Calculated properties

TaIrSi in F-43m, no. 216 by HSE06 -> theoretical band-gap energy 1.5 eV
Au4Al2Sn in R-3m by r2SCAN -> width of the photon-energy range with hyperbolic dispersion 0.00 eV, avg. Im ε_inter for λ from 800 to 2500 nm 64